Computed values

amorphous InGaZnO4 of low density (5.24 g/cm³), O atom (bonded to 1 In and 2 Ga; 3.83 Å from the defect) at interstitial H (charge +1; as a hydroxyl; nearest metals In at 2.6 Å, Zn at 2.6 Å, Ga at 2.7 Å, In at 2.8 Å and Zn at 2.8 Å) by HSE06 on r2SCAN geometries (remark: such values missed their lab check; a learned potential made the glass) -> ¹⁷O quadrupole coupling C_Q (eQV_zz/h) 4.84 MHz
Ir(CH3NC(CH2)NCH3)(CO)2 adsorbed on Si-terminated IrSi(011) (axes b < a < c) by rev-vdW-DF2 -> maximum C-N bond length within the adsorbate 1.47 Å, Ir–N bond distance in the adsorbate 2.14 Å, maximum Ir-C bond length within the adsorbate 2.04 Å, maximum C-O bond length within the adsorbate 1.19 Å
amorphous HfO2 with 0.8 HF nm⁻² adsorbed on the clean surface, surface area of 1.20 nm² per cell by r2SCAN+rVV10 (remark: from a provisional projection; one patch of a glass that a learned potential made) -> F-Hf ICOHP (avg.), added F attached to 1 Hf -7.09 eV, mean ICOBI per F–Hf bond, added F with 1 Hf neighbours 0.84
amorphous In-Ga-Zn-O (In:Ga:Zn = 10:1:1), In atom (bonded to 6 O; 3.64 Å from the defect) at interstitial H (charge -1; as H on metal; nearest metals In at 1.9 Å, In at 2.2 Å, In at 2.6 Å, In at 3.2 Å and In at 3.3 Å) by r2SCAN (remark: such values missed their lab check, which had only other elements; a learned potential made the glass; usually not the lowest form at this charge) -> indium-115 quadrupolar coupling C_Q 277 MHz, η (EFG) 0.70
4H-SiC, carbon-site selenium, at the h site of C, total magnetic moment 0 μ_B for q = +2 and 1 μ_B for q = +1 by HSE06 (remark: such values missed their lab check) -> lattice relaxation energy in charge state +2, starting from the relaxed structure of charge state +1 0.62 eV, Huang–Rhys factor in charge state +2, starting from the geometry of charge state +1 12, effective harmonic phonon energy of the q = +2 potential energy curve in the +2/+1 configuration coordinate diagram 47 meV, effective harmonic phonon energy of the q = +1 potential energy curve in the +2/+1 configuration coordinate diagram 38 meV, emission linewidth at 0 K for hole capture by the +1 charge state 0.47 eV
TiPt8 (I4/mmm), (110) top surface, current in that plane and perpendicular to [001], single crystal with fully diffuse surfaces by r2SCAN + a Boltzmann size-effect model (remark: not checked against measurements; its bulk resistivity comes from a calculation that missed its lab check) -> ρ(295 K) of a square wire, w = h = 5 nm 31.0 μΩ-cm, ρ(295 K) of a square wire, w = h = 10 nm 21.9 μΩ-cm, ρ(295 K) of a square wire, w = h = 20 nm 17.2 μΩ-cm
the reaction Ru(dmpd)2* → Ru(dmpd)* + dmpd* on Ru(10-11), dmpd: 2,4-dimethylpentadienyl by harmonic transition-state theory on rev-vdW-DF2 (remark: this method missed its lab check on barriers; the path may rise further; only an estimate, as no saddle converged) -> log10 of the forward rate coefficient in s⁻¹ at 200 °C 9.9, log10 of the forward rate coefficient in s⁻¹ at 300 °C 10.3, log10 of the forward rate coefficient in s⁻¹ at 400 °C 10.6, log10(k_rev/s⁻¹) at 300 °C, per site at unit coverages -28.6, log10 of the reactive uptake coefficient per gas-surface collision at T = 300 °C 0.0
a-Si3N4 surface bearing 4.3 NH2 groups and 4.3 NH groups per nm², (cyclopentadienyl)tris(dimethylamido)hafnium adsorbed on a full inhibitor layer of 1,2,4-triazole (bound by triazole + NH2* → C2H2N3* + NH3; 3.4 per nm²), A = 1.16 nm² per cell by ωB97M-V//r2SCAN+rVV10 (remark: not checked against measurements; one patch of a glass that a learned potential made; the slab has a lower form) -> non-dissociative adsorption energy (negative if bound) -0.98 eV